Computed values

We ran LAK on r2SCAN geometries on an O atom (bonded to 2 Ga and 1 Zn; 2.43 Å from the defect) at an O vacancy (charge +2; the missing O was bonded to 3 In and 1 Ga; nearest metals In at 2.2 Å, In at 2.3 Å, In at 2.5 Å, Ga at 2.6 Å and Ga at 3.1 Å) in a-InGaZnO (In:Ga:Zn = 2:1:3) (remark: such values missed their lab check; a learned potential made the glass) and found that its quadrupole coupling C_Q of ¹⁷O is 4.25 MHz.
When beryllium at the gallium position paired with silicon at the gallium position in monoclinic gallium(III) oxide (charge +1, spin 1/2, on the Ga site with 4 O at a mean 1.84 Å and the Ga site with 4 O at a mean 1.84 Å, about Cs symmetry, nucleus: O with 1 Be at 1.60 Å and 2 Ga at 1.83 to 1.93 Å, 2.7 Å from the atom with the most spin, mean of 2 alike) is calculated with DD-PBE0 on HSE06 geometries, the isotropic ¹⁷O hyperfine coupling a is -3.21 MHz, the axial ¹⁷O hyperfine coupling b (A∥ = a + 2b) is -3.81 MHz, the quadrupole coupling eQVzz/h of ¹⁷O is 5.57 MHz and the net spin on the atom (in its Voronoi cell) is 0.019 electrons.
We ran LAK on r2SCAN geometries on heavily Sb-doped Si3Ge (P-4m2) with 1.04% substitution on the Si sublattice (3.8×10²⁰ cm⁻³) (chemically ordered alloy, neutral supercell dopants, site coordinated by 2 Si + 2 Ge, host r2SCAN lattice constants, mm2 site symmetry, SOC neglected) (remark: the same calculation in HSE06 missed its lab check; another form is close in energy, and other methods may prefer it) and found that its optical effective mass (undoped host with as many electrons in rigid bands) is 0.440 m_e and its unscreened plasma energy (undoped host with as many electrons in rigid bands) is 1.09 eV.
We ran r2SCAN meta-GGA on an O atom (bonded to 1 Ga and 3 Zn at 1.87 to 2.19 Å) in amorphous Ga-Zn oxide (Ga:Zn = 1:2) (defect-free, quenched sample 3) (remark: such values missed their lab check; a learned potential made the glass; the sign means little, as η is near 1) and found that its quadrupole coupling C_Q of ¹⁷O is 3.05 MHz and its field-gradient asymmetry η is 0.92.
We ran HSE06 on r2SCAN geometries on a Zn atom (bonded to 4 O; 3.92 Å from the defect) at interstitial H (charge -1; as H on metal; nearest metals Zn at 1.6 Å, Zn at 1.7 Å, Zn at 3.1 Å, Zn at 3.5 Å and Ga at 3.5 Å) in Ga-Zn-O in the amorphous phase (Ga:Zn at. ratio 1:5) (remark: such values missed their lab check; a learned potential made the glass; usually not the lowest form at this charge; includes a lasting rearrangement of the glass) and found that its quadrupole coupling C_Q of ⁶⁷Zn is -33.7 MHz.
When an O atom (bonded to 2 In and 1 Zn; to 2 In and 2 Zn without the defect; 3.00 Å from the defect) at an O vacancy holding one H (charge -1; as H on metal; the missing O was bonded to 2 In and 2 Zn; nearest metals Zn at 1.7 Å, In at 2.2 Å, Zn at 2.3 Å, In at 2.6 Å and Zn at 3.7 Å) in amorphous In-Ga-Zn oxide (In:Ga:Zn = 3:1:1) is calculated with HSE06 on r2SCAN geometries (remark: such values missed their lab check; a learned potential made the glass; it may ionize in a larger cell; metals trap two of the electrons, and in HSE06 such forms are almost never as stable as charge +1), the quadrupole coupling C_Q of ¹⁷O is 4.62 MHz.
When a Si dangling bond (backed by two O and one Si) near the interface of SiO2 on Si(111) (1.4 Å into the amorphous SiO2 from interface 1, total charge 0, reaction: Si• + HCl → Si-Cl + H) is calculated with LC-ωPBE (remark: one path at one site in one model; the released atom ends up bonded, not free; an end point may not be fully relaxed; more than one step, with one saddle converged; not checked against measurements), the energy of the transition state relative to the neutral dangling bond alone and HCl in the gas is 0.95 eV.
We ran r2SCAN meta-GGA on N diffusion along the coincidence interface of Ru(0001) with O-terminated α-quartz SiO2(0001) (near-coincidence 13:4 cell, rotated through 13.9°, SiO2 layer under -0.9% and -0.9% in-plane strain) (remark: this method missed its lab check; an idealized interface; some host atoms leave their sites in the lowest form) and found that its segregation energy from its most stable site in bulk Ru (negative if bound) is -1.93 eV.
When fluorine at the selenium position in zinc(II) selenide (ZnSe) (1E20 defects/cm3 of charge +1, F relaxes away from the ideal site, no phonon scattering by carriers, single-mode RTA, 300 K) is calculated with r2SCAN + T-matrix and Boltzmann transport (remark: this method missed its lab check on dopants that give free carriers; the defect's scattering is probably a little low; rough, as a distortion around the defect is nearly unstable), the phonon frequency (below which 50% of the heat is carried) is 1.3 THz and the phonon mean free path (below which 50% of the heat is carried) is 45 nm.
When an O atom (bonded to 1 In and 2 Ga; 2.67 Å from the defect) at an O vacancy (charge +2; the missing O was bonded to 2 In and 2 Ga; nearest metals In at 2.2 Å, Ga at 2.3 Å, Ga at 2.4 Å, In at 2.7 Å and Ga at 3.3 Å) in amorphous InGaZnO4 is calculated with r2SCAN meta-GGA (remark: not checked against measurements; a learned potential made the glass; without the cell's charged background, about 0.2 eV higher per unit of positive charge; with the core hole its sign may differ), the initial-state O 1s binding-energy shift (relative to its element's mean in the defect-free film) is -0.24 eV and the initial-state O 1s binding-energy shift (relative to the same atom without the defect) is 0.24 eV.
When a surface O atom (bonded to 2 Hf, and to C of the adsorbate; level with the adsorbate-free surface's top heavy atom) beside intact adsorbed hexafluorobutadiene on clean (001) face of HfO2 in the monoclinic phase (surface coverage 0.95 nm⁻²) is calculated with HSE06 ΔSCF on r2SCAN+rVV10 geometries (remark: its lab check passed, but had no case like this; the surface is metastable, as it has a lower form; at best metastable, as a reacted form is lower; a bond of the surface opens), the core-level O 1s binding energy (from the vacuum level of the adsorbate-free surface, calibrated to one measured line) is 538.29 eV and the core-level O 1s binding-energy shift (relative to the substrate's own line) is 2.24 eV.
We ran r2SCAN meta-GGA on C on O's site with added H near the interface of amorphous HfO2 on amorphous In3GaZn2O8 (0.5 Å into the amorphous In3GaZn2O8 from interface 1) (remark: one site in one model; the passivant doesn't stay bonded at the defect; the defect moves or rebonds away from this site; this method missed its lab check) and found that its O-H bond length (charge state +7) is 0.984 Å, its harmonic O-H stretch wavenumber (charge state +7) is 3387 cm-1, its anharmonic O-H stretch wavenumber (charge state +7) is 3121 cm-1, its harmonic O-D stretch wavenumber (charge state +7) is 2466 cm-1 and its anharmonic O-D stretch wavenumber (charge state +7) is 2326 cm-1.
We ran HSE06 hybrid DFT on an O vacancy with added S near the interface of amorphous HfO2 on amorphous SiO2 (1.2 Å into the amorphous HfO2 from interface 1) (remark: one site in one model; a nearby site is lower; a lower state of another sort isn't counted; a lower structure may be missing; includes a wider rearrangement of the stack; not checked against measurements) and found that its binding energy (positive if bound) relative to a free S atom (charge +2 before and after) is 2.30 eV and its binding energy (positive if bound) relative to a free S atom (Fermi level at mid-gap of amorphous HfO2) is 3.81 eV.
We ran r2SCAN + one-dimensional multiphonon theory with HSE06 coupling on carbon at the aluminum position in alpha-aluminum oxide (R-3c) (total spin moment of 1 μB in the -2 charge state and 2 μB in the -3 charge state) (remark: one charge is never the lowest (negative U); the spin is unsure; such values missed their lab check badly, and real capture can be far faster) and found that its direct multiphonon capture cross-section at 300 K (electron capture at charge -2) is 1.4e-18 cm².
We ran HSE06 hybrid DFT on a Si vacancy near the interface of HfO2/SiO2 on Si0.75Ge0.25(001) pseudomorphically strained to Si (Si0.75Ge0.25 side of interface 4, 1.6 Å in, lower Si0.75Ge0.25 (001) face against SiO2, 4 Si first neighbours) (remark: one site in one model) and found that its net spin moment (charge state -1) is 1 μB, its shortest distance across the vacancy, Si-Si (charge state -1) is 3.23 Å and its largest Hirshfeld spin of one atom, on Si (charge state -1) is 0.24 μB.
We ran RPBE on Mg diffusion along the Σ17 (410)[001] symmetric tilt grain boundary in fcc Cu (remark: the same calculation in r2SCAN missed its lab check) and found that its segregation energy from its most stable site in bulk Cu (negative if bound) is -0.85 eV.